Simulation summary

Calculations on Ti₃SnS₈ [R-3m] with rev-vdW-DF2 yield a N(E) within ~0.4 eV of EF of 0.199 states/eV per atom.
Calculations on In₈IrCu₃ [Pm-3m] (4.5 GPa) with HISS (remark: doubtful) yield a N(E) within ~0.4 eV of EF of 0.339 states/eV per atom.
Calculations on PdCo₉Fe₂ [P3m1] (uniaxial strain ∥ [0001]: -1%) with r²SCAN yield a N(E) within ~0.4 eV of EF of 0.803 states/eV per atom, a spin polarization around the Fermi energy of -67.52 % and a largest single-site spin moment (m_max) of 2.846 μB.
With OFR2, we obtain for PtSn₂VS₈ [P2/m] (uniaxial strain ∥ [100]: -1.2%) a N(E) within ~0.4 eV of EF of 0.292 states/eV per atom, a spin polarization around the Fermi energy of 55.04 % and a largest single-site spin moment (m_max) of 1.176 μB.
With HSE06+D3(BJ), we obtain for Zr4S2Se5Te [P3m1] (-1.5% biaxial strain in the (0001) plane, other dimensions held) a N(E) within ~0.4 eV of EF of 0.152 states/eV per atom.
With PBEsol, we obtain for MoLi₂NaO₄ [P-42₁m] a N(E) within ~0.4 eV of EF of 0.241 states/eV per atom, a spin polarization around the Fermi energy of 33.47 %, a largest single-site spin moment (m_max) of 0.535 μB and a configurational energy (I-42m ordering taken as zero) of 363.6 meV per atom.
Calculations on Mo₅Ti₃ [Pbam] with PBEsol yield a N(E) within ~0.4 eV of EF of 0.923 states/eV per atom and an E − E(Cmmm) of 47.33 meV per atom.
With WC, we obtain for SnCu₃CdMg [P6₃mc] a N(E) within ~0.4 eV of EF of 0.222 states/eV per atom.